MFM capacitor at V = 0 (film: Pca21 HfO2 (001), both electrodes: W (110)), 8 cation planes thick, bcc W strained to fit the film, abrupt single-domain model, polarization counted from cubic fluorite, with 1/2 O removed and 1/2 N added for each outermost cation at its top interface, polarized away from the top interface
functional: TASK on r2SCAN+rVV10 geometries
remark: the same calculation in HSE06 missed its lab check
electron SBH at the interface on the tail side of the polarization vector: 2.28 eV
n-type Schottky barrier with polarisation pointing towards the interface: 2.86 eV
Schottky barrier for holes Φ_Bp (P away from the contact): 3.59 eV
hole injection barrier at the electrode to which the polarization points: 3.01 eV

SrF2(111), ligand transfer F* + AlCl(CH3)2 → CH3* + AlFCl(CH3), which hands CH3 to a top Sr atom (originally bonded to 7 F), 1.29 nm² cell
functional: r2SCAN+rVV10
Bader charge of the reacting F at the TS: -0.89 e
Bader charge of the reacting Al at the TS: 2.46 e
Bader charge of the reacting C at the TS: -0.57 e

a shorted capacitor of polar (Pca21) HfO2 (111) between Ru(0001) electrodes, 6 cation planes thick, hcp Ru strained to fit the film, abrupt single-domain model, polarization counted from cubic fluorite, with 1/2 O added and 1/2 H added for each outermost cation at its top interface, polarized away from the top interface
functional: r2SCAN+rVV10
remark: not checked against measurements
mid-film out-of-plane polarization as a fraction of the bulk value: 92 %

aqueous conversion of [TiCl2(OH)2(H2O)2]⁻ (distorted octahedral, doublet) to [TiCl2(OH)2(H2O)]⁻ (trigonal bipyramidal, doublet), balanced by liquid water
functional: PBE0-D3(BJ)/SMD//B3LYP-D4 with no outer waters
remark: not checked against measurements
standard Gibbs free energy change at 25 °C: -5.5 kJ mol⁻¹

ZB GaAs, vacancy–Sn defect pair (VGa–SnGa), net spin 2 μB at charge 0 and 1 μB at charge -1
functional: r2SCAN
remark: depends on the cell's size; such values missed their lab check
PL band width W(0 K) for hole capture by the -1 state: 0.08 eV

RuCp2 adsorbed on AlN(0001), with OH on three in four of the top Al atoms and H2O on the rest, coverage 1.00 per nm², intact
functional: r2SCAN+rVV10
remark: the slab has an unscreened polarization field; the surface is metastable, as it has a lower form; a bond of the surface opens
shortest nonbonded H···O distance between adsorbate H and surface O: 2.31 Å

ZnGaInO4 (space group P2/m), vacancy–Al defect pair (VIn–AlZn), with its cations ordered, on the In site with 6 O neighbours at a mean 2.19 Å, net spin 1 μB at charge +1 and 2 μB at charge 0, in a metastable form at charge +1
functional: HISS
remark: the same atoms are lower as another defect; may be a broken-symmetry spin state; one charge is never the lowest (negative U); the spin is unsure; such values missed their lab check
emission FWHM at 0 K for electron capture in charge state +1: 0.53 eV

α-cristobalite SiO2(101) with 4.9 single silanols per nm², reaction O-SiI3* + NH3 → O-SiI2(NH2)* + HI (co-reactant's ligand exchange; following O-H* + SiI4 → O-SiI3* + HI; the grafted Si is bonded to one O of the surface), 1.63 nm² cell
functional: transition-state theory on rev-vdW-DF2//r2SCAN+rVV10
remark: r2SCAN+rVV10 missed its lab check on barriers
log10 of the rate constant (s⁻¹) for reaction from the adsorbed state at 300 °C: 8.7
log10 of the rate constant (s⁻¹) for reaction from the adsorbed state at 400 °C: 9.6

amorphous In2O3, O atom (bonded to 4 In; 2.46 Å from the defect) at an O vacancy holding two H (charge +2; as one H on metal and a hydroxyl; the missing O was bonded to 4 In; nearest metals In at 2.1 Å, In at 2.1 Å, In at 2.4 Å, In at 2.6 Å and In at 3.5 Å)
functional: r2SCAN
remark: such values missed their lab check; a learned potential made the glass
¹⁷O NMR quadrupolar coupling parameter C_Q: -1.83 MHz
asymmetry parameter η of the electric field gradient tensor: 0.88

vitreous GeS2, reaction S-S + HBr → S-Br + H-S of one molecule with one S-S bond, lowest found in a search over such bonds
functional: rev-vdW-DF2 on r2SCAN+rVV10 geometries
remark: barely checked against measurements; a learned potential made the glass; probably about 0.2 eV too low, to judge by coupled cluster on molecules
E_TS (vs. free gas + empty glass): 0.46 eV

vitreous TiSi2O6, one NO molecule, at one cell's lowest site, centred 2.49 Å from the nearest atom of the undisturbed glass, closest contact N to Ti 2.73 Å
functional: rev-vdW-DF2 on r2SCAN+rVV10 geometries
remark: not checked against measurements; a learned potential made the glass; bonds of the glass change; the search can miss sites where the gas takes an electron or reacts; counted from a lower form of the glass
E(host + dissolved gas) − E(host) − E(free gas): -0.30 eV

pristine Ru(0001) slab, band of the symmetric Ru-F stretch of F bonded to three Ru (one mode per cell) at the reacting site before the step F* + SiF3* → SiF4 (earlier: SiF4 dissociates at its bond to F), 1.0 nm² cell
functional: r2SCAN+rVV10
average interatomic distance in the bonds that stretch: 2.247 Å
Cartesian interatomic force constant along the bond: 2.1 eV/Å²

Sc (single atom) / free-standing pristine 1L InSe
functional: rev-vdW-DF2 on r2SCAN+rVV10 geometries
remark: not checked against measurements
energy barrier for passing through the monolayer from the landing site: 0.85 eV

CoYSi2 (space group Cmcm), averaged over orientations, single crystal with fully diffuse surfaces
functional: r2SCAN+SOC + a Boltzmann size-effect model
remark: not checked against measurements; its bulk resistivity comes from a calculation that missed its lab check
295 K resistivity of a square nanowire, 5 nm × 5 nm cross-section: 76.1 μΩ cm
295 K resistivity of a square nanowire, 10 nm × 10 nm cross-section: 56.0 μΩ cm
295 K resistivity of a square nanowire, 20 nm × 20 nm cross-section: 46.3 μΩ cm
295 K resistivity of a square nanowire, 50 nm × 50 nm cross-section: 40.8 μΩ cm

amorphous indium-zinc oxide (1:2 In:Zn), In atom (bonded to 5 O; 3.99 Å from the defect) at an O vacancy with two H 4.1 and 4.2 Å away (charge 0; as two H on metals; the missing O was bonded to 4 In; the metals nearest to the vacant site are In at 2.3 Å, In at 2.6 Å, In at 2.6 Å, In at 2.8 Å and Zn at 3.0 Å)
functional: r2SCAN
remark: such values missed their lab check, which had only other elements; a learned potential made the glass
¹¹⁵In quadrupolar coupling constant C_Q: 227 MHz
asymmetry parameter η of the electric field gradient tensor: 0.36

monoclinic ZrO2 (space group P2_1/c), Os on the Zr site (OsZr), charge -3, spin 1/2, about C1 symmetry
functional: DD-PBE0 on HSE06 geometries
remark: this charge is never the stable one
total oxygen spin population: 0.16 electrons
total osmium spin population: 0.90 electrons
total zirconium spin population: -0.06 electrons